PET-OMAD-S (machine-learned potential) predicts that CdPbSeS (space group R3m) has an E_form of -0.52 eV per atom.